DFT-PBE run on Sr₂TiZrO₆ [P4/mmm] (remark: doubtful) finished: CBM effective mass = 0.69 mₑ
GFN1-xTB (tight binding) run on GeTi3O8 [R3m], +3.6% biaxial strain in the (0001) plane, other dimensions held (remark: doubtful) finished: CBM effective mass = 2.45 mₑ
DFT-PBEsol run on GaAlO3 [R3m], +1.6% biaxial strain in the (11-20) plane finished: CBM effective mass = 0.28 mₑ
DFT-r2SCAN run on Li₄Ti₂SiGeO₁₀ [P4̄m2] finished: CBM effective mass = 2.46 mₑ